{"formula": "a-HfO2 slab with 6.7 surface OH per nm²", "case": "reaction O-H* + Hf(MeCp)2Me2 → O-Hf(MeCp)2Me* + CH4 (Hf(MeCp)2Me2 = dimethylbis(methylcyclopentadienyl)hafnium) at a full inhibitor layer of (dimethylamino)trimethylsilane (bound by SiMe3(NMe2) + H* → SiC3H9* + C2H7N; 2.5 per nm²), less one molecule per cell,, 1.19 nm² of surface per supercell", "xc": "HSE06-D3(BJ)//r2SCAN+rVV10", "remark": "not checked against measurements; one patch of a glass that a learned potential made", "saddle-point energy relative to the isolated reactants [eV]": 0.23, "activation energy from the adsorbed state [eV]": 1.52, "shift of the transition-state energy by the inhibitor, inhibited less uninhibited surface, each at its best site [eV]": 0.85}
{"formula": "Hf,C-codoped wurtzite Al0.75Sc0.25N with 4.17% of the cation sites occupied by Hf and 4.17% of the anion sites by C", "case": "fully relaxed, single Al34Sc12Hf2C2N46 SQS, single domain", "xc": "r2SCAN", "remark": "not checked against measurements", "33 component of the piezoelectric stress tensor e [C/m2]": 2.43, "31 component of the piezoelectric stress tensor e [C/m2]": -0.73, "15 component of the piezoelectric stress tensor e [C/m2]": -0.22, "thin-film piezoelectric stress constant e31,f (clamped) [C/m2]": -2.09}
{"formula": "oxygen interstitial in a-InGaZnO4", "case": "at a site where it rests at charge 0 as a peroxide ion, with O bonded to Ga at 2.00 Å, Zn at 2.28 Å, and O bonded to Ga at 1.93 Å, Zn at 2.14 Å, In at 2.43 Å, Fermi level at the conduction band minimum, against ½O2", "xc": "HSE06 (relaxed in HSE06)", "remark": "a learned potential made the glass; not checked against measurements, and a related check on crystals missed; one site in one model", "E^f (q = 0) [eV]": 0.80}
{"formula": "reaction Ru(EtCp)(dmpd)* → Ru(EtCp)* + dmpd* on Ru(0001) precovered with 7.5 O per nm²", "case": "1.59 nm² cell, dmpd: 2,4-dimethylpentadienyl", "xc": "r2SCAN+rVV10//rev-vdW-DF2", "remark": "the same calculation in rev-vdW-DF2 missed its lab check on clean surfaces' barriers; the path may rise further; only an estimate, as no saddle converged", "E_TS − E_IS, with the adsorbed reactant as initial state [eV]": 2.42, "transition-state level on the energy profile, with the gas-phase reactant as zero [eV]": 0.64}
{"formula": "Si", "case": "nitrogen at an interstitial site (N_i), spin magnetic moments of 1 and 0 μB in charge states 0 and -1, respectively, metastable in charge state -1", "xc": "DD-r2SCAN", "remark": "such values missed their lab check", "emission FWHM at 0 K for hole capture in charge state -1 [eV]": 0.15}
{"formula": "electron-induced loss of a singly charged bromine cation from gas-phase IrCl3Br leaving neutral IrCl3 and 2 free electrons", "xc": "PBE0-D3(BJ)//ωB97X-D3(BJ)", "remark": "not checked against measurements; includes a large, rough spin-orbit shift; a ground state's spin is unsure", "thermodynamic threshold (T = 0 K) [eV]": 13.63}
{"formula": "an isolated pair of neutral Si and Cs atoms", "case": "lowest electronic state found, relative to the separate atoms", "xc": "scalar-relativistic LDA", "remark": "not checked against measurements", "interaction potential at an internuclear distance of 0.6 Å [eV]": 834.1, "interaction potential at an internuclear distance of 0.7 Å [eV]": 507.2, "interaction potential at an internuclear distance of 0.8 Å [eV]": 319.3, "interaction potential at an internuclear distance of 0.9 Å [eV]": 212.2, "interaction potential at an internuclear distance of 1 Å [eV]": 147.3, "interaction potential at an internuclear distance of 1.1 Å [eV]": 104.0}
{"formula": "HfCl4 adsorbate on a clean GaAs(110) substrate", "case": "adsorbed without dissociation, 0.74/nm²", "xc": "r2SCAN+rVV10", "distortion energy of the surface on adsorption [eV]": 0.36, "adsorbate deformation energy [eV]": 1.23, "interaction energy between the deformed adsorbate and the deformed surface [eV]": -2.77, "adsorption energy contribution from nonlocal vdW correlation [eV]": -0.45, "ZPE change on adsorption [eV]": 0.01, "top harmonic vibrational wavenumber of the adsorbate [cm-1]": 374}
{"formula": "ZnO", "sg": "P63mc", "case": "wurtzite structure, in tension along [2-1-10], other stresses relaxed", "xc": "HSE06 on r2SCAN geometries", "remark": "the same calculation in r2SCAN missed its lab check", "ideal tensile strength estimated at the r2SCAN peak strain [GPa]": 18.1}
{"formula": "bare Mo(110) surface", "case": "ordered monolayer of the phosphonic acid C11H25O3P (R-PO(OH)2 → RPO3H* + ½ H2, R = undecyl), molecules packed at 4.77 per nm², 1 to a cell", "xc": "rev-vdW-DF2", "count of tail torsion angles in the gauche state [per cell]": 0, "average number of bonds to the surface [per molecule]": 3, "average O(molecule)–Mo(surface) bond distance [angstrom]": 2.26}
{"formula": "complex of GeCl3CH3 with Al(CH3)2Cl formed when GeCl4 and Al(CH3)3 exchange ligands in the gas phase", "case": "spin singlet", "xc": "ωB97M-V//ωB97X-D3(BJ)", "remark": "not checked against measurements", "enthalpy relative to the separated reactants at 298 K [kJ mol⁻¹]": -160.2}
{"formula": "monoclinic (P21/c) Hf0.5Zr0.5O2 where Ta occupies 6.25% of the cation sites and N occupies 3.12% of the anion sites", "case": "fully relaxed Hf15Zr15Ta2O62N2 supercell, one special quasi-random structure", "xc": "LDA", "average clamped static dielectric constant": 18.9, "lowest principal low-frequency permittivity at constant strain, electronic plus ionic": 15.5, "intermediate principal component of the static permittivity tensor (clamped)": 19.9, "greatest principal value of the static relative permittivity tensor at zero strain change": 21.4}
{"formula": "amorphous In-Ga-Zn oxide (In:Ga:Zn = 10:1:1)", "case": "O atom (bonded to 4 In at 2.14 to 2.34 Å), defect-free, quenched sample 1", "xc": "r2SCAN with semicore states", "remark": "such values missed their lab check; a learned potential made the glass", "¹⁷O quadrupole coupling constant (C_Q) [MHz]": 1.05}
{"formula": "gaseous Zr(OH)3", "case": "name: trihydroxozirconium", "xc": "binary-encounter-Bethe (BEB) theory on Hartree-Fock orbitals with an ωB97M-V threshold", "remark": "not checked against measurements; Hartree-Fock's electronic state may differ from DFT's", "total cross section for ionization by electron impact at 50 eV [Å²]": 8.94, "total cross section for ionization by electron impact at 70 eV [Å²]": 9.75, "total cross section for ionization by electron impact at 100 eV [Å²]": 9.82, "total cross section for ionization by electron impact at 200 eV [Å²]": 8.25, "total cross section for ionization by electron impact at 500 eV [Å²]": 5.08, "total cross section for ionization by electron impact at 1000 eV [Å²]": 3.14}
{"formula": "inward diffusion of F at the Si-terminated C54-TiSi2(111) surface", "case": "axes a < b < c, 1.5 F atoms/nm², from its most stable site on the surface to that up to 2.15 Å deep", "xc": "BEEF-vdW + harmonic transition-state theory on rescaled rev-vdW-DF2 geometries and vibrations", "remark": "not checked against measurements; the clean surface is partly reconstructed", "log₁₀(k/s⁻¹) at 200 °C": -23.3, "log₁₀(k/s⁻¹) at 300 °C": -17.2, "log₁₀(k/s⁻¹) at 400 °C": -12.8}
{"formula": "single Cu adatom at an A-type step on Cu(111) with 50% Ag in the edge row, at every other site", "xc": "transition-state theory on r2SCAN+rVV10", "remark": "this method missed its lab check on barriers; the added element's arrangement is assumed; only a scale, as the barrier is under 3 kT", "per-path rate constant for adatom hopping on the terrace at 25 °C [s⁻¹]": 1.6e+11, "per-path rate constant for adatom hopping on the terrace at 100 °C [s⁻¹]": 2.7e+11, "per-path rate constant for adatom hopping on the terrace at 250 °C [s⁻¹]": 4.7e+11, "per-path rate constant for adatom hopping on the terrace at 400 °C [s⁻¹]": 6.5e+11}
{"formula": "model native oxide of Cu: Cu2O(100), bridging OH coverage 5.6 per nm²", "case": "reaction O-H* + Ru(chd)(CO)3 → O-Ru(CO)3(chd·H)* (Ru(chd)(CO)3 = tricarbonyl(1,3-cyclohexadiene)ruthenium), 1.43 nm² of surface per supercell", "xc": "r2SCAN+rVV10", "d(H–C) of the new bond in the product [angstrom]": 1.10, "d(Ru–O) of the new bond in the product [angstrom]": 2.15}
{"formula": "Ge(100) (2×1) reconstructed surface with every dimer atom capped by one H", "case": "reaction Ge-H* + SiH2Cl2 → Ge-SiH2Cl* + HCl, 1.28 nm² of surface per supercell", "xc": "r2SCAN+rVV10", "remark": "this method missed its lab check on barriers", "activation energy from the adsorbed state [eV]": 1.68, "saddle-point energy relative to the isolated reactants [eV]": 1.38}
{"formula": "gas-phase dissociative ionization e⁻ + InCl2(NMe2) → InCl2⁺ + NMe2 + 2 e⁻", "xc": "ωB97M-V//ωB97X-D3(BJ)", "remark": "not checked against measurements", "thermodynamic threshold (T = 0 K) [eV]": 10.46}
{"formula": "acetic acid adsorbed on hydroxylated β-Ga2O3(010), with 5.8 terminal OH and 5.8 bridging OH per nm²", "case": "adsorbed without dissociation, 0.73/nm²", "xc": "RPBE-D3//r2SCAN+rVV10", "remark": "not checked against measurements", "adsorption energy E_ads (negative = exothermic) [eV]": -1.13}
{"formula": "methylated a-SiO2 (SiOCH model) with 2.8 Si-CH3 and 1.4 OH per nm²", "case": "reaction O-H* + Ru(EtCp)2 → O-Ru(EtCp)* + EtCpH (Ru(EtCp)2 = bis(ethylcyclopentadienyl)ruthenium) at a full inhibitor layer of butylphosphonic acid (bound by BuPO3H2 + OH* → PC4H10O3* + H2O; 0.7 per nm²), surface cell area 1.45 nm², p = 10 Pa", "xc": "transition-state theory on optB88-vdW//r2SCAN+rVV10", "remark": "not checked against measurements; one patch of a glass that a learned potential made; the slab may have a lower form; with estimated vibrations", "log10 of the net turnover frequency in s⁻¹ at 150 °C, neglecting competing reactions": -19.5, "log10 of the net turnover frequency in s⁻¹ at 250 °C, neglecting competing reactions": -14.9, "log10 of the net turnover frequency in s⁻¹ at 350 °C, neglecting competing reactions": -12.0}
{"formula": "m-ZrO2", "case": "oxygen-hydrogen pair (O_i–H_i), charge -1, C1 symmetry, local vibrational mode: the 2nd highest of 3, a bend or wag of H across its bond to O", "xc": "HSE06 at r2SCAN's lattice", "harmonic frequency [cm-1]": 1008}
{"formula": "thermal ALD process for NiSi with Ni(PF3)4 as the first precursor and SiH2I2 as the second reactant on Ni- and Si-co-terminated NiSi(111)", "case": "doses: 10 Pa for 2 s then 100 Pa for 10 s, with 5 s purges", "xc": "a mean-field microkinetic model on rev-vdW-DF2 (worse than guessing on published processes)", "remark": "this model missed its lab check; no growth of NiSi; that may be false, as this functional puts deposition too far uphill", "net GPC (Ni, 200 °C) [atoms/nm²]": 0.00, "net GPC (Si, 200 °C) [atoms/nm²]": 0.00, "net GPC (Ni, 400 °C) [atoms/nm²]": 0.00, "net GPC (Si, 400 °C) [atoms/nm²]": 0.00}
{"formula": "gas-phase ion-pair formation e⁻ + SiH3(StBu) → SiH3⁻ + StBu⁺ (rearranged) + e⁻", "xc": "CCSD(T)//ωB97X-D3(BJ)", "remark": "not checked against measurements", "thermodynamic threshold (T = 0 K) [eV]": 8.68}